Compound; Symmetry; System; Functional; Remark; Result; experimental value
ZnSiN₂; P3m1; -; mBJ; -; hole mass (harmonic mean over directions) 0.851 m_e; -
SnGe₃TeSe₃; Pm; ε_biax = +0.8% in the (001) plane; rVV10; -; hole mass (harmonic mean over directions) 0.429 m_e; -
alpha-quartz GeO2; P3221; -; mBJ; doubtful; hole mass (harmonic mean over directions) 9.033 m_e; -
zinc-blende SiGe; F-43m; -; DFT-r2SCAN; -; hole mass (harmonic mean over directions) 0.159 m_e; -
CsInO₂; P6₃/mmc; -; DFT-PBEsol; -; hole mass (harmonic mean over directions) 0.832 m_e; -
Al₃GaN₄; P3m1; -; DFT-PBE; -; hole mass (harmonic mean over directions) 0.776 m_e; -
K4ZnAsP; R3m; +3% uniaxial strain along [11-20]; DFT-PBE; doubtful; hole mass (harmonic mean over directions) 2.166 m_e; -
InGaS2; -; sheet, -0.5% uniaxial strain along a shortest lattice vector; DFT-PBEsol; doubtful; hole mass (harmonic mean over directions) 3.450 m_e; -
Al₃P₂As; Imm2; -; PBE+D3(BJ); -; hole mass (harmonic mean over directions) 0.360 m_e; -
Mg6CdZnO8; P4/mmm; -1% uniaxial strain along [001]; DFT-PBE; doubtful; hole mass (harmonic mean over directions) 0.658 m_e; -
Mg₂TiGeO₆; R3; -; DFT-PBE; -; hole mass (harmonic mean over directions) 1.624 m_e; -
marcasite-type RuP₂; Pnnm; -; DFT-PBE; doubtful; hole mass (harmonic mean over directions) 0.258 m_e; -
BiCuSeO; P4/nmm; (110) plane strained biaxially by -3%, remaining dimensions unchanged; DFT-r2SCAN; -; hole mass (harmonic mean over directions) 0.431 m_e; BiCuSeO (P4/nmm): hole mass = 0.8 m_e (polycrystal, 298 K, density-of-states, undoped, single parabolic band analysis with acoustic phonon scattering, Seebeck and carrier concentration)
LiHTa₂O₆; R3; -; DFT-PBEsol; -; hole mass (harmonic mean over directions) 1.774 m_e; -
W₃MoO₁₂; R3̄; ε_biax = +1% in the (112̄0) plane; DFT-PBE; doubtful; hole mass (harmonic mean over directions) 1.787 m_e; -
Na₂Ba₆BiSbO₁₂; R3̄; -; PBE+D3; -; hole mass (harmonic mean over directions) 2.543 m_e; -
In₂AlBZrO₆; R3m; -; DFT-PBEsol; doubtful: it relaxed to a cell whose proportions differ from the given one's by over 8%; hole mass (harmonic mean over directions) 0.555 m_e; -
Na₂HgSiO₄; C222₁; -; LAK; doubtful; hole mass (harmonic mean over directions) 3.131 m_e; -
Si₂ZrO₆; Immm; -; DFT-PBEsol; -; hole mass (harmonic mean over directions) 1.973 m_e; -
SiP; -; freestanding sheet, under an in-plane biaxial strain of -1%; DFT-PBEsol; -; "hole mass (harmonic mean over directions) 0.349 m_e; energy relative to the unstrained cell 2.045 meV/atom; mean in-plane stress, positive in tension -1.087 N/m"; -
GaAlAs2; P3m1; -; DFT (LDA); -; hole mass (harmonic mean over directions) 0.147 m_e; -
cubic SrTiO3; Pm-3m; -3% biaxial strain in the (111) plane; DFT-r2SCAN; -; "hole mass (harmonic mean over directions) 1.141 m_e; energy relative to the unstrained cell 27.91 meV/atom; mean in-plane stress, positive in tension -12.98 GPa"; -
Zn₃InGaO₆; R3m; ε_biax = +3.6% in the (0001) plane; DFT-PBE; -; hole mass (harmonic mean over directions) 1.034 m_e; -
MgAs2O6; P42/mnm; -; SCAN; -; hole mass (harmonic mean over directions) 1.577 m_e; -
GePH₆F; -; freestanding sheet; PW91; -; hole mass (harmonic mean over directions) 3.341 m_e; -
Ga4TeSe2S; P3m1; -; r²SCAN+D3(BJ); -; hole mass (harmonic mean over directions) 0.275 m_e; -
ZrPtS4; C2/m; +1.6% uniaxial strain along [001]; optB88-vdW; -; hole mass (harmonic mean over directions) 0.783 m_e; -
MgZnF₄; I4₁/amd; at p = 2.5 GPa; DFT-PBE; doubtful; hole mass (harmonic mean over directions) 2.442 m_e; -
GeSi3O8; Fmm2; at 12 GPa; DFT-r2SCAN; doubtful; hole mass (harmonic mean over directions) 1.944 m_e; -
Mo₂S₃Se; -; freestanding sheet; GFN1-xTB (tight binding); -; hole mass (harmonic mean over directions) 1.312 m_e; -
rutile (TiO₂); -; (001) plane strained biaxially by +1.5%, remaining dimensions unchanged; DFT-PBE; -; "hole mass (harmonic mean over directions) 5.195 m_e; energy relative to the unstrained cell 6.090 meV/atom; mean in-plane stress, positive in tension 5.813 GPa"; unstrained TiO2 (anatase, I41/amd): hole mass = 0.8 m_e
InAl₃O₆; Cm; ε_biax = -1.6% in the (001) plane; DFT-PBEsol; doubtful; hole mass (harmonic mean over directions) 2.392 m_e; -